| Crystal | Case | Theory | Remark | Harmonic frequency [cm^-1] |
|---|---|---|---|---|
| a-SiO2 terminated by OH at an areal density of 4.1 nm⁻² | band of the bend of OH bonded to Si (mixed with the rock of CH3 bonded to N; the higher in wavenumber of 2 such; one mode per cell) at the reacting site after the step O-H* + SiMe3(NMe2) → O-SiMe2(NMe2)* + CH4, simulation cell of 1.5 nm² | rev-vdW-DF2 | such values missed their lab check in r2SCAN+rVV10; one small patch, and a learned potential made the glass; the product may have lower forms | 1170 |
| otherwise H-passivated (110) surface of Si | band of the wag of SiH2 bonded to Cl and Si (one mode per cell) at the reacting site before the step SiH2Cl* → SiH* + HCl(g) (at two bonded surface atoms (Si-SiH2Cl and Si-H)), simulation cell of 1.3 nm² | DFT (PBEsol) | - | 753 |